DFT results

| compound | symmetry | case | theory | remark | result |
|---|---|---|---|---|---|
| (101) surface of α-cristobalite SiO2 with 4.9 Q³ silanols/nm² | - | band of the O-H stretch of hydrogen-bonded OH bonded to Si (the higher in wavenumber of 2 such; one mode per cell) at the reacting site before the step Ta-O-H* + HfCl4 → Ta-O-HfCl3* + HCl (earlier: TaCl5 binds at O-H and loses Cl as HCl, then H2O replaces the grafted group's Cl with OH, releasing HCl (four times)), computational cell 1.6 nm² in area | r²SCAN+rVV10 | such values missed their lab check in r2SCAN+rVV10 | harm. freq. 3619 cm⁻¹; harmonic wavenumber after deuteration (H → D) 2636 cm⁻¹ |
| otherwise H-covered Si(001)-2×1 | - | band of the antisymmetric C-H stretch of CH3 bonded to Si (2 modes per cell) at the reacting site after the step SiH3CH3(g) → SiH3* + CH3* (at the two atoms of one dimer (bare Si and bare Ge)), 2.4 nm² cell | DFT-PBEsol | the product may have lower forms | intensity-weighted mean harmonic frequency 3038 cm⁻¹ |
| β-Si3N4(0001) surface terminated with 6.0 NH2 and 6.0 NH per nm² | - | band of the N-H stretch of hydrogen-bonded NH2 bonded to Hf and Si (the higher in wavenumber of 2 such; one mode per cell) at the reacting site after the step N-HfCl(NH2)2* + NH3 → N-Hf(NH2)3* + HCl (earlier: HfCl4 binds at N-H and loses Cl as HCl, then NH3 replaces the grafted group's Cl with NH2, releasing HCl (twice)), computational cell 1.5 nm² in area | r²SCAN+rVV10 | such values missed their lab check in r2SCAN+rVV10; the product may have lower forms | harm. freq. 3374 cm⁻¹; harmonic wavenumber after deuteration (H → D) 2448 cm⁻¹ |
| baddeleyite-type HfO2 | - | Sn-for-Hf substitution complexed with a S-for-O substitution (Sn_Hf–S_O), charge +4, at a 3-fold site of O, C1 symmetry, local vibrational mode: the 2nd highest of 2, mainly a stretch of O-S | PBEsol at r²SCAN's lattice | its lab check passed, but had no case like this | harm. freq. 852 cm⁻¹ |
| 4H-SiC | P63mc | Mg on Si's site next to Si on C's site, 4H polytype, charge -1, C3v symmetry, local vibrational mode: the 3rd highest of 4, 2-fold degenerate, in a phonon gap | PBEsol at r²SCAN's lattice | its lab check passed, but had no case like this | harm. freq. 664 cm⁻¹ |
| amorphous InGaZnO4 surface with 6.9 OH groups per nm² | - | band of the torsion of OH bonded to Ga (one mode per cell) at the reacting site before the step O-ZrCl3* + H2O → O-ZrCl2(OH)* + HCl (earlier: ZrCl4 binds at O-H and loses Cl as HCl), computational cell 1.2 nm² in area | r²SCAN+rVV10 | such values missed their lab check in r2SCAN+rVV10; one small patch, and a learned potential made the glass; other bonds also changed, which the equation doesn't show | harm. freq. 567 cm⁻¹; harmonic wavenumber after deuteration (H → D) 417 cm⁻¹ |
| adsorbate-free Rh(111) | - | band of the C-H stretch of CH3 bonded to N (the lower in wavenumber of 2 such; 2 modes per cell) at the reacting site before the step NMe2* + H* → HNMe2 (earlier: HNMe2 dissociates at a bond to H), computational cell 1.0 nm² in area | rev-vdW-DF2 | such values missed their lab check in r2SCAN+rVV10 | intensity-weighted mean harmonic frequency 2762 cm⁻¹ |
| diamond-cubic Ge | - | O interstitial complexed with substitutional C (O_i–C_Ge), at the measured lattice, charge 0, Cs symmetry, local vibrational mode: the highest of 5, an asymmetric Ge-O-Ge stretch | DFT-HSE06 | - | harmonic wavenumber for a supercell of 64 lattice sites with single-k-point sampling 898 cm⁻¹ |
| AlN(10-10) with NH2 and H coadsorbed one per site on all first-layer Al and N atoms respectively | - | band of the symmetric Hf-N stretch of NH2 bonded to Hf (one mode per cell) at the reacting site before the step N-H* + N-Hf(NH2)3* → (N)2Hf(NH2)2* + NH3 (earlier: HfCl4 binds at N-H and loses Cl as HCl, then NH3 replaces the grafted group's Cl with NH2, releasing HCl (three times)), computational cell 0.9 nm² in area | rev-vdW-DF2 | - | harm. freq. 581 cm⁻¹ |
| diamond (C) | - | C self-interstitial complexed with substitutional Ge (C_i–Ge_C), charge -1, Cs symmetry, local vibrational mode: the 2nd highest of 5 found about its light atoms | DFT-r2SCAN | the defect has a further local mode, which wasn't calculated | harm. freq. 1631 cm⁻¹; harmonic LVM frequency (defect carbon as ¹³C instead of ¹²C) 1597 cm⁻¹ |
| adsorbate-free Mo(110) | - | band of the antisymmetric N-C stretch of CH bonded to two C and N (mixed with the rock of CH3 bonded to C; C-C stretch of CH3 bonded to C; one mode per cell) at the reacting site after the step SiH3(NiPr2) → SiH3* + NiPr2*, computational cell 1.1 nm² in area | rev-vdW-DF2 | such values missed their lab check in r2SCAN+rVV10; the product may have lower forms | harm. freq. 926 cm⁻¹ |